Crystal  Symmetry  System  Theory  Remark  Volume that one added Sb atom takes up [Å³]
Co3S4  Fd-3m  interstitial Sb  r2SCAN meta-GGA  with one Co atom pushed out of its site  24.0